Calculated properties

Formula & Symmetry & Theory & States at the Fermi level [per eV per atom] \\
\hline
Pt4AuSe8 & F-43m & r²SCAN & 0.41 \\
trigonal Bi₄AuTe₇ & No. 164 & r2SCAN+rVV10 & 0.59 \\